At the PBE0-D3(BJ) level, the gas-phase reaction GaHEt2 → GaHEt + Et shows a length of the Ga-C bond to the dissociating ligand before dissociation of 1.968 Å, a total bond order to the leaving ligand (Wiberg-Mayer analysis) of 0.89, a relaxed bond force constant k_relaxed for the bond that dissociates of 222 N/m, a q_Bader(leaving ligand) in the reactant of -0.41 e and an electronic dissociation energy to unrelaxed fragments of 334 kJ/mol.
According to LAK + Landauer transport, Cl at the Σ75 (3 4̄ 0)/(2 1̄1 10) 52.2° asymmetric GB in CsCl-type RuAl (lowest-energy configuration found, 3.0 solute atoms/nm²) (remark: the same calculation in r2SCAN missed its lab check on pure metals' clean boundaries; the solute changed the boundary's structure; a lower structure may exist) has a ΔRA relative to the clean boundary of 0.73 fΩ m², a specific resistance of 2.14 fΩ m², a R̄ (incident from (3 4̄ 0) grain) of 74.3 %, a R̄ (incident from (2 1̄1 10) grain) of 74.4 % and an area-normalised Landauer conductance, G/A of 0.3477 ×10¹⁵ S/m².
According to r²SCAN ΔSCF, hafnium replacing silicon in beta-Si₃N₄ in P6₃/m (charge 0, atom: N with 3 Si at 1.76 to 1.77 Å and 1 Hf at 2.85 Å, 2.8 Å from the defect) (remark: such values missed their lab check) has a N 1s binding energy shift with respect to the corresponding site in the pristine bulk of 0.38 eV, a N 1s binding energy minus its site-averaged value in the defect-free lattice of 0.48 eV, an initial-state component of the nitrogen 1s XPS chemical shift, referenced to the same crystallographic site in the defect-free host of 0.52 eV and a ΔEB(N 1s) due to final-state effects (vs. the same site in the pristine host) of -0.14 eV.
According to PBEsol ΔSCF on r²SCAN+rVV10 geometries, an N atom (bonded to 3 C; one of 2 alike) of intact adsorbed 1,3-dimethylimidazol-2-ylidene on dried a-SiO₂ slab with a free OH coverage of 1.4 nm⁻² and strained Si exposed at the surface (surface coverage 0.69 nm⁻²) (remark: not checked against measurements; one small patch, and a learned potential made the glass; the surface is metastable, as it has a lower form) has a core-level N 1s binding-energy shift (relative to N bonded to 3 C in gaseous IMe) of 1.56 eV.
According to r²SCAN on HSE06 geometries, boron replacing carbon in zinc-blende SiC (3C polytype, charge +1, spin 1, about C3v symmetry, nucleus: C with 4 Si at 1.88 to 1.90 Å, 3.09 Å from the atom with the most spin, mean of 6 alike) (remark: the ground state is unsure; in a test radical the isotropic part was over 25% off the all-electron value) has an isotropic HFCC for ¹³C of 8.58 MHz and an axial component b of the carbon-13 hyperfine tensor (A∥ = a + 2b) of 3.83 MHz.
At the RPBE//rev-vdW-DF2 level, the reaction CH₃C(O)CCHC(CCH)CH(CH)CH₂* + O* → CH₃C(O)CCHC(CCH)CH(C)CH₂* + OH* on the Ru(101̄5) surface (remark: not checked against measurements) shows an energy of reaction with all species adsorbed separately of 0.24 eV.
According to vdW-DF2, bis(N,N'-diisopropylacetamidinato)manganese adsorbed on bare Cu(111) (not dissociated, surface concentration 0.67E14 cm-2) (remark: the same calculation in r2SCAN+rVV10 missed its lab check; partly dissociated, with a bond stretched by over 18%) has an energy of adsorption, negative when adsorption is favorable of -0.65 eV.
At the r²SCAN molecular dynamics level, the recoil ejection of F from the surface of F-modified Si(100) (10.2 F atoms/nm² added to the clean p(2×2) buckled-dimer surface) (single trajectory, topmost F bonded to 1 surface Si atom and given 6.874 eV of kinetic energy along the outward normal, 1.18 nm² supercell, T = 0 K) shows an atomic-sphere magnetic moment of the F at t = 6.77 fs of 0.00 μ_B, an atomic-sphere magnetic moment of the F at t = 15.04 fs of 0.00 μ_B, an atomic-sphere magnetic moment of the F at t = 25.81 fs of 0.39 μ_B, an atomic-sphere magnetic moment of the F at t = 37.34 fs of 0.54 μ_B and an atomic-sphere magnetic moment of the F at t = 54.46 fs of 0.59 μ_B.